DFT results

In7GaP5Sb3 (R3m) (+0.75% biaxial strain in the (0001) plane) was studied in HSE06, where its energy relative to the unstrained cell equals 1.228 meV/atom and its mean in-plane stress, positive in tension equals 0.918 GPa.

Within PBEsol, NiCoFe5Mn (Immm) ((001)-plane biaxial strain: +3%) (remark: doubtful) is found to have an energy relative to the unstrained cell of 14.02 meV/atom.

Within r²SCAN, RhLiCs2F6 (P-3m1) (-2% axial strain in the [11-20] direction) is found to have an energy relative to the unstrained cell of 1.209 meV/atom and a uniaxial stress, positive in tension of -0.865 GPa.

Within PBEsol, PrRbS2 (R-3m) ((0001)-plane biaxial strain: +1.5%) (remark: doubtful: the cell may not be fully relaxed) is found to have an energy relative to the unstrained cell of 3.474 meV/atom and a mean in-plane stress, positive in tension of 1.310 GPa.

Within HSE06, dialuminium titanium pentaoxide (Al2TiO5) (Pnnm) ((010)-plane biaxial strain: +3%) (remark: doubtful: two programs disagree under PBEsol) is found to have an energy relative to the unstrained cell of 17.53 meV/atom.

Within BEEF-vdW, stannite copper zinc tin sulphide (+1.5% axial strain in the [110] direction) is found to have an energy relative to the unstrained cell of 1.064 meV/atom and a uniaxial stress, positive in tension of 1.153 GPa.

Cu2Pd8Fe (C2/m) ((001) biaxial strain, ε_∥ = +2%, ε_⊥ = 0) was studied in MACE-MPA-0 (machine-learned potential), where its energy relative to the unstrained cell equals 11.91 meV/atom and its mean in-plane stress, positive in tension equals 6.155 GPa.

Within MACE-MPA-0 (machine-learned potential), Au2Ti (I4/mmm) ((110)-plane biaxial strain: +0.75%) is found to have an energy relative to the unstrained cell of 2.230 meV/atom and a mean in-plane stress, positive in tension of 2.720 GPa.

HfMgN2 (P3m1) ((11-20)-plane biaxial strain: -1.5%) was studied in PET-MAD-S 1.6 (machine-learned potential), where its energy relative to the unstrained cell equals 6.875 meV/atom and its mean in-plane stress, positive in tension equals -6.053 GPa.

Al3Ga3Sb2PAs3 (Cm) (+3% axial strain in the [100] direction) was studied in PET-MAD-S 1.6+D3(BJ) (machine-learned potential), where its energy relative to the unstrained cell equals 6.474 meV/atom and its uniaxial stress, positive in tension equals 2.942 GPa.

Ir7RhNi2 (P3m1) (+1.5% uniaxial strain along [0001]) was studied in r²SCAN, where its energy relative to the unstrained cell equals 3.657 meV/atom and its uniaxial stress, positive in tension equals 5.672 GPa.

Within PET-OMat-S (machine-learned potential), Al5N3PAs (Imm2) (+1% biaxial strain in the (010) plane, other dimensions held) is found to have an energy relative to the unstrained cell of 2.586 meV/atom and a mean in-plane stress, positive in tension of 2.757 GPa.